Simulation summary

When Se-substituted BAs (F-43m, As-site dopant fraction 3.12%, dopant concentration 1.1×10²¹ cm⁻³) (non-SOC calculation, ordered array of neutral impurities, host at its undoped r2SCAN lattice constants) is calculated with TASK on r²SCAN geometries (remark: not checked against measurements), the height of the Fermi level above the conduction band bottom is 0.295 eV.
We ran DFT-r2SCAN on a W interstitial in monoclinic hafnia (P2_1/c) (in the q = +4 charge state) (remark: the ground state's spin is unsure) and found that its 4-atom average of the O net atomic charge (Bader) at 2.0 Å from the defect center is -1.25 e, its Bader atomic charge at a single O site (distance to defect centre: 2.1 Å) is -1.25 e, its Bader atomic charge at a single O site (distance to defect centre: 2.2 Å) is -1.31 e, its Bader atomic charge at a single O site (distance to defect centre: 2.3 Å) is -1.33 e, its Bader atomic charge at a single Hf site (distance to defect centre: 2.5 Å) is 2.41 e and its Bader atomic charge at a single Hf site (distance to defect centre: 2.9 Å) is 2.63 e.
When interstitially incorporated P in amorphous Ni50Zr50 (relaxation started from the biggest holes in the network, averaged over sites) is calculated with DFT-r2SCAN (remark: not checked against measurements; a learned potential made the glass), the incorporation energy with respect to bulk P is -2.44 eV and the E_sol at the TS of the minimum-barrier hop (vs. bulk P) is -1.54 eV.
When Mg on Al's site next to Zn on Al's site in alpha-Al2O3 (R-3c) (charge -1, spin 1/2, about C1 symmetry, nucleus: Mg with 6 O at 1.93 to 2.09 Å, part of the defect, 1.98 Å from the atom with the most spin) is calculated with DFT-HSE06 (remark: HSE06, which gave the structure, may spread the hole too far; the isotropic part lacks core polarization), the smallest-magnitude principal value of the ²⁵Mg hyperfine tensor is 1.47 MHz, the intermediate-magnitude principal value of the ²⁵Mg hyperfine tensor is 2.61 MHz and the largest-magnitude ²⁵Mg A-tensor eigenvalue is 2.65 MHz.
When a Zn atom (bonded to 4 O at 1.94 to 2.24 Å) in amorphous mixed oxide of indium, gallium and zinc in the atomic proportions 3:2:1 (undefected host, quenched structure no. 4) is calculated with DFT-r2SCAN (remark: such values missed their lab check; a learned potential made the glass), the C_Q(⁶⁷Zn) is 17.7 MHz and the η_Q is 0.50.
We ran TASK on r²SCAN+rVV10 geometries on 2H-WSe2 (P63/mmc) substitutionally doped with titanium to 6.7×10²⁰ cm⁻³ (4.17% of the tungsten sites) (bulk layered compound, periodic impurities in the neutral charge state, lattice vectors from r2SCAN+rVV10 before doping, SOC off) (remark: not checked against measurements; its carriers are neither clearly free nor bound) and found that its dopant-induced CB edge shift (host-core reference) is 0.053 eV, its remaining spectral weight at the bottom of the conduction band is 96 %, its Ti share of the CB edge is 0.7 % and its CBM exchange splitting ΔE_ex (minority − majority) is 0.032 eV.
We ran PBE0-D3(BJ)//ωB97X-D3(BJ) on the protolytic elimination of HF from MoF5 + HCOOH to form Mo(HCOO)F4 in the gas phase (remark: the same calculation in ωB97M-V missed its lab check on activation energies; a lower saddle may exist) and found that its activation enthalpy ΔH‡ at 298 K for the doublet pathway from isolated reactants is -5.9 kJ mol⁻¹.
We ran r²SCAN+rVV10 on octafluorocyclobutane adsorbed on bare AlN(10-10) (coverage 1.08 per nm², intact) and found that its min. d(F–Al), adsorbate F to surface Al is 2.15 Å and its largest change in C–F bond distance upon adsorption is 0.037 Å.
We ran optB88-vdW//rev-vdW-DF2 on the reaction NiCp(NO)* → Ni(Cp)* + NO* on Al-terminated NiAl(100) (remark: this method puts whole depositions too far uphill; an adsorbate's ring lies on the surface, and has nearly left its metal) and found that its Δ_rE for separately adsorbed species is -1.60 eV.
We ran HISS on Zn incorporated on the Si sublattice in 4H-silicon carbide (Si(h) site, M = 2 μB (q = 0) and 1 μB (q = -1), metastable geometry in the 0 and -1 charge states) (remark: the spin is unsure; such values missed their lab check) and found that its emission linewidth at 0 K for electron capture by the 0 charge state is 0.37 eV and its luminescence band width at 0 K for capture of a hole by the defect with charge -1 is 0.35 eV.
We ran HSE06 on r²SCAN geometries on InN (P63mc) with Te on 2.78% of the N sites (8.9×10²⁰ cm⁻³) (periodic array of neutral dopants, at the undoped r2SCAN lattice, no spin-orbit coupling) (remark: not checked against measurements) and found that its rigid-band E_F − E_CBM of the pure host at equal electron concentration is 1.563 eV and its density of states at the Fermi energy for a rigid-band model of the pristine host with equal electron density is 1.5e+21 per eV per cm³.
We ran HISS on Mn incorporated on the B sublattice in cubic boron nitride (net magnetization 3 μB (q = +1), 4 μB (q = 0), metastable geometry for q = +1) (remark: from an extrapolated curve; such barriers missed their lab check, and real ones can be far lower) and found that its classical barrier to hole trapping by the defect in charge state 0, from configuration-coordinate curves is 0.58 eV.
When the reaction Al(dmap)Cl* → Al(dmap)* + Cl* on Al/Cu-terminated θ-CuAl2(101) (dmap: 1-dimethylamino-2-propoxide) is calculated with harmonic transition-state theory on RPBE//rev-vdW-DF2, the log₁₀ of the forward rate constant k_f (s⁻¹) at 200 °C is 6.4, the log₁₀ of the forward rate constant k_f (s⁻¹) at 300 °C is 7.5, the log₁₀ of the forward rate constant k_f (s⁻¹) at 400 °C is 8.3 and the common logarithm of the rate constant of the back reaction in s⁻¹ per site, at 300 °C and unit coverages is 9.3.
We ran transition-state theory on HSE06-D3(BJ)//r²SCAN+rVV10 on the reaction CH3* + H* → CH4(g) (recombinative desorption) at the two atoms of one dimer (Ge-CH3 and Sn-H) on Ge(001)-(2×1):Cl surface, apart from the reacting sites (2.56 nm² slab cell) (remark: r2SCAN+rVV10 missed its lab check on barriers; the surface rearranged as it relaxed) and found that its log10(k/s⁻¹) at 300 °C is -3.5, its log10(k/s⁻¹) at 400 °C is -1.0 and its log10(k/s⁻¹) at 500 °C is 0.9.
We ran DFT-PBEsol on the band of the rock of CH3 bonded to three Mo (mixed with the symmetric Mo-C stretch of CH3 bonded to three Mo; the lower in wavenumber of 2 such; one mode per cell) at the reacting site after the step NMe2* → NMe* + CH3* (earlier: NMe2 is adsorbed alone) on bare Mo(110) (1.1 nm² cell) (remark: not checked against measurements; the product may have lower forms) and found that its out-of-plane IR intensity per cell is 0.0 km/mol.
We ran DFT-r2SCAN on a vacancy of Zn in zinc-blende ZnS (F-43m) (net spin 1 μB at charge -1 and 0 μB at charge -2) (remark: one charge is never the lowest (negative U); less sure for a partly filled level; such barriers missed their lab check, and real ones can be far lower) and found that its ΔE_b for h⁺ capture (Marcus), initial charge state -2 is 0.37 eV.
When an H atom (neighbours Ga at 1.53 Å (which has 3 O); nearest O at 2.35 and 2.37 Å) at an O vacancy holding two H (charge +2; as one H on metal and a hydroxyl; the missing O was bonded to 2 In and 1 Ga; nearest metals Ga at 1.9 Å, In at 2.3 Å, In at 2.4 Å, In at 3.4 Å and Ga at 3.5 Å) in amorphous In-Ga oxide (In:Ga = 1:2) is calculated with LAK on r²SCAN geometries (remark: such values missed their lab check, which had only other elements; a learned potential made the glass; includes a lasting rearrangement of the glass), the nuclear quadrupole coupling constant C_Q of ²H is 0.085 MHz and the η_Q is 0.07.
When Al incorporated on the Ge sublattice paired with Al incorporated on the Ge sublattice in argutite (germania) (lowest formation energy configuration for each q) is calculated with DFT-HSE06 (remark: the pair may not be bound; the supercell may bias an open shell's anisotropy; not checked against measurements), the CTL (-1/-2) referenced to the valence band edge, cell volume changed hydrostatically by -1.5% is 0.878 eV, the CTL (-1/-2) referenced to the valence band edge, cell volume changed hydrostatically by +1.5% is 0.844 eV, the thermodynamic transition level ε(-1/-2) relative to the valence band maximum under -2% biaxial strain in the (001) plane is 0.917 eV, the thermodynamic transition level ε(-1/-2) relative to the valence band maximum under +2% biaxial strain in the (001) plane is 0.810 eV, the (-1/-2) charge transition level above the VBM at -1% strain under uniaxial stress along [100] is 0.876 eV and the (-1/-2) charge transition level above the VBM at +1% strain under uniaxial stress along [100] is 0.860 eV.
We ran harmonic transition-state theory on rev-vdW-DF2 on the reaction Ni(CH2CHCH2)* + H* → Ni* + CH3CHCH2* on Ni/Si-terminated NiSi(010) (axes b < a < c) (remark: this method missed its lab check on barriers) and found that its log10 of the forward rate constant in site⁻¹ s⁻¹ at 200 °C and unit coverages is 3.1, its log10 of the forward rate constant in site⁻¹ s⁻¹ at 300 °C and unit coverages is 4.8, its log10 of the forward rate constant in site⁻¹ s⁻¹ at 400 °C and unit coverages is 6.0 and its common logarithm of the rate constant of the back reaction in s⁻¹ per site, at 300 °C and unit coverages is 3.6.
When the reaction GaCH3* → Ga* + CH3* (decomposition of an adsorbed fragment; the group's CH3 moves to a surface Ge atom that is three or more bonds from its site) bridging neighbouring atoms of two dimers in one row (Ge and Ge) on otherwise unpassivated Ge(001)-(2×1) (2.56 nm² slab cell) is calculated with RPBE//r²SCAN+rVV10 (remark: r2SCAN+rVV10 missed its lab check on barriers), the activation energy barrier (E_a) is 0.77 eV and the reverse barrier is 1.08 eV.
When the fourth intermediate in the aqueous cleavage of the Si-O bond of Si(OH)F2-OSi(OH)3 (a cluster model of SiO2) by H2F3⁻ (3 further explicit waters, etchant at 1 mol/L, associative path; at this point: adduct) is calculated with B3LYP-D4/C-PCM, the r(Si–O_leaving) is 1.904 Å.
We ran LC-ωPBE-D3(BJ)/SMD//B3LYP-D4 on the aqueous cleavage of the Si-Si bond of SiF3-SiH2OH (a cluster model of silicon) by F⁻ (3 further explicit waters, etchant at 1 mol/L, an alternative to the lowest path found, associative path) (remark: this method missed its lab check) and found that its activation free energy at 25 °C (largest rise from the reactants or any earlier minimum) is 105.2 kJ mol⁻¹.
When monoclinic (P21/c) Hf0.75Zr0.25O2 with Si on 3.12% of the cation sites (stress-free, one quasi-random Hf23Zr8SiO64 cell) is calculated with DFT-r2SCAN (remark: not checked against measurements), the mean high-frequency relative permittivity is 4.58.
We ran BEEF-vdW on rev-vdW-DF2 geometries on an ordered monolayer of the thiol C6H6S (R-SH → RS* + H*, R = phenyl, H* on a surface anion) on bare tetragonal SrTiO3(001), TiO2-ended (4.95 × 10¹⁴ molecules/cm², 3 per cell) (remark: this kind of calculation missed its lab check; such changes were mostly too negative; not every molecule is bonded to the surface; protons moved, so the layer isn't quite the equation's product) and found that its surface-dipole contribution to the work function change on coating (vacuum-level step, no band bending) is 0.46 eV.